First-principles data

amorphous SiO2 with a methylated surface, used as a model of SiOCH, having 2.8 Si-CH3 and 1.4 OH per square nanometer, reaction O-H* + MoO2Br2 → O-MoO2Br* + HBr, 1.45 nm² periodic slab, gas held at 10 Pa by transition-state theory on ωB97M-V//r2SCAN+rVV10 (remark: r2SCAN+rVV10 missed its lab check on sticking probabilities; one patch of a glass that a learned potential made; the slab may have a lower form) -> common logarithm of the net per-site reaction rate in s⁻¹ at 150 °C, competition from other reactions ignored -3.7, common logarithm of the net per-site reaction rate in s⁻¹ at 250 °C, competition from other reactions ignored -3.2, common logarithm of the net per-site reaction rate in s⁻¹ at 350 °C, competition from other reactions ignored -2.9, common logarithm of the net per-site reaction rate in s⁻¹ at 450 °C, competition from other reactions ignored -2.7
MFM capacitor of tetragonal (P4mm) PbTiO3 (001) with its Rh-terminated RhAl(001) top and bottom electrodes shorted, film: 17 cation layers, termination: TiO2, electrodes: RhAl (CsCl prototype) strained to the film, model: abrupt single-domain by RPBE on r2SCAN+rVV10 geometries (remark: the same calculation in r2SCAN+rVV10 missed its lab check; the electrode is strained by up to 7.8%; carriers spilled into the film in r2SCAN+rVV10, so barriers and fields reflect a pinned band edge, not the interface; includes any change in the interface's bonding) -> change in electron Schottky barrier height on polarization reversal (P away from minus toward the electrode) 0.99 eV
pristine (001) facet of C54-type TiSi2, Si atom (bonded to H and 3 C) of intact adsorbed SiHMe3, coverage 0.64 × 10¹⁴ cm⁻² by r2SCAN+rVV10 (remark: the thin slab distorts; the surface is metastable, as it has a lower form; at best metastable, as a reacted form is lower) -> length of the Si–H bond 1.51 Å, length of the Si–C bond 1.86 Å, height above the topmost non-hydrogen atom of the adsorbate-free surface 3.3 Å
bare Co(0001), ordered monolayer of the carboxylic acid C3H6O2 (R-COOH → RCOO* + ½ H2, R = ethyl), 4.76 molecules per nm², 1 per cell by BEEF-vdW on rev-vdW-DF2 geometries (remark: not checked against measurements; uncertain by about 0.2 μB) -> ΔM_spin of the FM slab upon adsorption 0.0 μB per molecule
Be + Te system (two neutral atoms in free space), zero of energy at infinitely separated atoms, lowest electronic state obtained by scalar-relativistic ωB97M-V (remark: not checked against measurements) -> two-body interaction energy at 1.5 Å separation 3.974 eV, two-body interaction energy at 1.6 Å separation 1.454 eV, two-body interaction energy at 1.8 Å separation -1.210 eV, two-body interaction energy at 2 Å separation -2.004 eV
Y_Hf–V_O pair at the 180° domain wall lying in the (100) plane of the polar o-phase (Pca2₁) of HfO2, with the tetragonal pattern reversed and the polar layers in register, charge +1, defect at (0, 0, 0) and (0.25, -0.25, 0.25) of the non-polar parent's cell, 3-fold O site, one defect per 51 Å² of wall by r2SCAN on r2SCAN+rVV10 geometries (remark: not checked against measurements; the defect changes its form as the wall passes; a layer can be half reversed, so the wall's places are only nominal; the wall slides freely from some places; the wall is held partway through a step, so it depends on the defects' spacing; uncorrected for its images' field, which can attract the wall) -> defect-to-DW binding energy (positive means attraction) 1.412 eV
gas-phase conversion of RuOF4 to RuO(NH2NH)F3 via protonolysis by N2H4 with release of HF by transition-state theory with Eckart tunneling on PBE0-D3(BJ)//ωB97X-D3(BJ) (remark: the same calculation in ωB97M-V missed its lab check on rates; in ωB97M-V at 300 °C it's limited by collisions, so only an upper bound; overstated, as the saddle lies below the reactants) -> log₁₀[k∞(100 °C)/(cm³ molec⁻¹ s⁻¹)] -9.4, log₁₀[k∞(200 °C)/(cm³ molec⁻¹ s⁻¹)] -9.3, log₁₀[k∞(300 °C)/(cm³ molec⁻¹ s⁻¹)] -9.3, log₁₀[k∞(400 °C)/(cm³ molec⁻¹ s⁻¹)] -9.3
surface reaction MoO2I2_ads → MoO2I_ads + I_ads on Mo(110) with 10.7 × 10¹⁴ cm⁻² of preadsorbed O, A = 1.12 nm² by harmonic transition-state theory on RPBE//rev-vdW-DF2 (remark: the layer rearranges into a higher form than its reference, and a lower one may exist; it may split as it lands; the layer has a lower arrangement that the search missed; the barrier may be far too high, as the path may not begin at the reactant's lowest pose; no saddle was found on the path) -> log10 of the forward rate constant in s⁻¹ at 200 °C 8.8, log10 of the forward rate constant in s⁻¹ at 300 °C 9.6, log10 of the forward rate constant in s⁻¹ at 400 °C 10.2
beta-Si3N4 in P63/m, C on N's site next to a vacancy of N, charge +1, spin 1/2, on the N site with 3 Si at a mean 1.74 Å and the N site with 3 Si at a mean 1.74 Å, about C1 symmetry, nucleus: C with 3 Si at 1.82 to 1.85 Å, part of the defect and with the most spin by r2SCAN on HSE06 geometries (remark: this charge is never the stable one; in a test radical the isotropic part was over 25% off the all-electron value) -> isotropic ¹³C hyperfine coupling constant 117 MHz, dipolar ¹³C hyperfine coupling constant T (A∥ = a_iso + 2T) 67.2 MHz
Al2O3 on Ge(001), O atom (bonded to 3 Al at 1.77 to 1.88 Å; 6.0 Å into the amorphous Al2O3 from the interface) in a stack by HSE06 ΔSCF (remark: atoms' shifts narrowly missed their lab check; one small model of the interface) -> oxygen 1s binding energy minus its average over the interior of the amorphous Al2O3 layer 0.45 eV
complexation of aqueous [Ti(OH)4(H2O)2] by C7H6O2 to form [Ti(C7H5O2)(OH)3(H2O)2] with loss of H2O, ligand, in any protonation state: benzoate by ωB97M-V/SMD//B3LYP-D4 with 12 explicit outer waters (remark: not checked against measurements, and ωB97M-V/SMD's mean absolute error on binding constants is 1.8 log units) -> logarithm of the equilibrium constant (log_10 K) at 25 °C 7.6, standard Gibbs energy of reaction (ΔrG°) at 25 °C -43.3 kJ/mol
zinc-blende-type GaN alloyed with Sb at a cation fraction of 8.33%, no applied stress, one SQS realization with cell contents Ga44Sb4N48 by LDA (remark: not checked against measurements) -> energy referenced to the wurtzite polymorph 13.2 meV per formula unit
(110)-oriented silicon in which every top surface atom carries one F atom, etch step (*Si)SiF3 → *SiF + SiF2(g) (SiF2 leaving; once the site has reacted with 2 F2), in-plane cell area of 1.25 nm² by r2SCAN+rVV10 (remark: this method missed its lab check on barriers) -> activation energy 1.57 eV
the aqueous reaction H2O2 + Si(OH)2(SiH3)2 → Si(OH)2(OOH)(SiH3) + SiH4, undissociated molecules at 1 mol/L in pure water, no explicit solvent by DLPNO-CCSD(T)/CBS//B3LYP-D4 plus ωB97M-V/SMD solvation (remark: checked against only a few measurements) -> G(products) − G(reactants) at 25 °C -101.2 kJ/mol
a-In–Ga–Zn–O with cation ratio In:Ga:Zn = 1:3:2, Ga atom (neighbours O at 1.80, 1.80 and 1.81 Å; nearest metal Zn at 2.99 Å; 1.82 Å from the defect) at an O vacancy (charge +1; the missing O was bonded to 2 In, 1 Ga and 1 Zn; nearest metals In at 1.7 Å, Ga at 1.8 Å, Zn at 2.6 Å, In at 2.6 Å and Ga at 3.7 Å) by r²SCAN (remark: not checked against measurements; a learned potential made the glass; this method's Ga and In couplings were 30 to 70% too small in two measured radicals; the isotropic part lacks core polarization; this form is never the stable one in HSE06) -> A_iso(⁶⁹Ga) 202 MHz, ⁶⁹Ga hyperfine tensor eigenvalue closest to zero 169 MHz, intermediate-magnitude principal value of the ⁶⁹Ga hyperfine tensor 171 MHz, principal value of A(⁶⁹Ga) with the largest magnitude 265 MHz
Al at the Σ7 (321)[-111] symmetric tilt grain boundary in fcc Cu, 1.05 solute atoms per nm² by r²SCAN (remark: this method missed its lab check) -> minimum segregation energy over all sites, relative to the most stable bulk Cu site (negative if bound) -0.13 eV